{"formula": "Sr2Ag", "sg": "I4/mcm", "case": "(101) surface, 15.8 Å film", "xc": "HSE06", "vacuum work function [eV]": 2.55}
{"formula": "Ag2Zn8Ga intermetallic", "sg": "C2/m, No. 12", "case": "(001) slab, film 19.0 angstroms in thickness", "xc": "r2SCAN+rVV10", "surface energy γ [J m-2]": 1.20}
{"formula": "WMoAl2N4", "sg": "P3m1", "xc": "r2SCAN+SOC", "theoretical energy gap between occupied and unoccupied states [eV]": 0.000}
{"formula": "CaRu2Zn2B", "sg": "P4/mmm", "case": "neutral Ru vacancy, 24-atom cell, from the pure elements", "xc": "SCAN+rVV10", "remark": "doubtful: it includes the strain energy of another functional's geometry", "ΔE_f [eV]": 2.22}